First-principles data

With DFT (LDA), we obtain for defect chalcopyrite Ga2HgSe4 (under uniaxial strain of +0.75% in the [001] direction) a hole mass (harmonic mean over directions) of 0.199 m_e. With DFT (PBEsol), we obtain for fluorite-type CoSi2 (space group Fm-3m) (-1.5% biaxial strain in the (001) plane) a density of states within about 0.2 eV of the Fermi level of 0.336 states/eV per atom, a mean Fermi velocity of 7.511 10⁵ m/s and an energy relative to the unstrained cell of 3.484 meV/atom. With DFT (PBE), we obtain for HgNaP (space group P63mc) (remark: doubtful: it includes the strain energy of another functional's geometry) a formation energy of -0.2 eV per atom. Calculations on AlGaInN3 (space group Cm) (under uniaxial strain of +2.4% in the [100] direction) with DFT (LDA) yield a calculated band gap of 1.1 eV. Calculations on CdGe2I6 (space group P-3m1) (+2% (0001) biaxial strain) with GLLB-SC yield a calculated smallest direct gap of 3.152 eV. With DFT (r2SCAN), we obtain for Sn3Si7 (space group I-4m2) (+0.75% uniaxial strain along [001]) a lattice constant a of 4.049 Å, a lattice constant c of 29.36 Å, a density of 3.814 g/cm³, a mean distance to the nearest neighbour of 2.472 Å, a shortest distance from Si to its first shell of neighbours of 2.405 Å and a longest distance from Si to its first shell of neighbours of 2.563 Å. Calculations on MoNbTaSi6 (space group P2) with DFT (PBEsol) yield a lattice constant a of 4.699 Å, a lattice constant b of 6.533 Å, a lattice constant c of 4.733 Å, a density of 7.086 g/cm³, a mean distance to the nearest neighbour of 2.550 Å and a β of the conventional cell of 119.7 °. Calculations on In7BP6As2 (space group Pm) with HSE06@PBE yield a calculated band gap of 0.9 eV. With DFT (LDA), we obtain for Zn2AsBr (space group R3m) (+2.25% shear deformation between [0001] and [1-100]) a mean distance to the nearest neighbour of 2.395 Å, a shortest distance from Zn to its first shell of neighbours of 2.311 Å and a longest distance from Zn to its first shell of neighbours of 2.343 Å. With PBE+D3, we obtain for Cd2Mg3Se3Te2 (space group R3m) (remark: doubtful: it includes the strain energy of another functional's geometry) a formation energy of -0.9 eV per atom. With DFT (r2SCAN), we obtain for CuMnF6 (space group P42nm) a net magnetic moment of 0.2 μB per atom. With GLLB-SC, we obtain for CdCaF4 (space group R-3m) (+0.75% (10-10) biaxial strain) (remark: doubtful) a hole mass (harmonic mean over directions) of 2.735 m_e.